crystal & symmetry & case & method & remark & EA [eV] \\
\hline
GeAsSe & Pnna & two-dimensional (2D) nanosheet, 3 layers thick & revPBE+D3(BJ) & - & 3.9 \\
CuPt-ordered InAlP2 & R3m & (11-20) surface, 6.1 Å film & DFT (PBEsol) & - & 4.9 \\
Al$_4$GeO$_8$(001) surface & C2/m & thickness t = 7.6 Å & DFT (r2SCAN) & - & 4.7 \\
ordered PtSe$_{0.25}$S$_{1.75}$ & - & neutral Pt vacancy (VPt) (next to 6 S) in a sheet, cell size N$_{atoms}$ = 36 & DFT (PBE) & doubtful & 5.9 \\
SiGe$_2$N$_4$(010) surface & P2$_1$/m & thickness t = 7.6 Å & DFT (PBEsol) & - & 4.9 \\
Ga$_2$NP(11$\bar{2}$0) surface & R3m & thickness t = 3.5 Å & PBE+D4 & - & 3.3 \\
Al$_2$O$_3$ & - & thin film exposing the (0001) face, film thickness ~9 Å & hybrid DFT (HSE06) & - & 1.4 \\
BiTeI & - & Si incorporated on the Bi sublattice (SiBi) in a sheet, 14.3% Si-doped, at an in-plane biaxial strain of +0.75% & DFT (PBE) & doubtful & 4.9 \\